{"formula": "reactant adduct in the vapor-phase protolysis step MoI4 + N2H4 → Mo(NH2NH)I3 + HI", "case": "triplet state", "xc": "PW6B95-D3(BJ)//ωB97X-D3(BJ)", "remark": "not checked against measurements", "enthalpy at 298 K relative to the separated reactants [kJ/mol]": -101.6}
{"formula": "the reactant complex of the gas-phase protolysis InFI2 + HI → InI3 + HF", "case": "singlet", "xc": "r²SCAN-D4//ωB97X-D3(BJ)", "remark": "not checked against measurements", "enthalpy at 298 K relative to the separated reactants [kJ/mol]": -33.3}
{"formula": "the product complex of the gas-phase protolysis TaCp(CO)4 + PH3 → Ta(PH2)(CO)4 + CpH", "case": "singlet", "xc": "PBE0-D3(BJ)//ωB97X-D3(BJ)", "remark": "not checked against measurements", "enthalpy at 298 K relative to the separated reactants [kJ/mol]": 80.9}
{"formula": "intermediate of the gas-phase silylation Ir(acac)(CO)2 + Si2Cl6 → Ir(SiCl3)(CO)2 + SiCl3OC(CH3)(CHC(CH3)(O))", "case": "singlet, whose only reacting bonds are the old Ir-O and the new Ir-Si, off the path; acac: acetylacetonate", "xc": "ωB97M-V//ωB97X-D3(BJ)", "remark": "not checked against measurements", "enthalpy at 298 K relative to the separated reactants [kJ/mol]": -132.4}
{"formula": "initial complex formed between Nb(CH3)3Cl2 and SiCl2 in the gas phase en route to the insertion product Nb(SiCl3)(CH3)3Cl", "case": "multiplicity = 1", "xc": "PW6B95-D3(BJ)//ωB97X-D3(BJ)", "remark": "not checked against measurements", "enthalpy at 298 K relative to the separated reactants [kJ/mol]": -42.5}
{"formula": "pre-reaction complex of the gas-phase oxygen-atom transfer Ru(CH2CHCHCH2)(CO)2 + N2O → RuO(CH2CHCHCH2)(CO)2 + N2", "case": "multiplicity = 1", "xc": "ωB97M-V//ωB97X-D3(BJ)", "remark": "not checked against measurements", "enthalpy at 298 K relative to the separated reactants [kJ/mol]": -30.9}
{"formula": "intermediate of the gas-phase reaction Hf(N(CH3)2)3Cp + cyclo[NHSiH2NHSiH2] → Hf(NHSiH2NHSiH2N(CH3)2)(N(CH3)2)2Cp", "case": "singlet, with both the old and the new bonds, off the path; second reactant: a molecular model of a silazane ring of two Si; surface modeled: silicon nitride", "xc": "ωB97M-V//ωB97X-D3(BJ)", "remark": "not checked against measurements; a structure keeps a stray imaginary mode", "enthalpy at 298 K relative to the separated reactants [kJ/mol]": -61.4}
{"formula": "pre-reactive complex for gas-phase ligand exchange between ReCl5 and SiH3N(CH3)2 to give Re(N(CH3)2)Cl4 and SiH3Cl", "case": "triplet state", "xc": "ωB97M-V//ωB97X-D3(BJ)", "remark": "not checked against measurements; strong spin-orbit coupling is left out", "enthalpy at 298 K relative to the separated reactants [kJ/mol]": -83.1}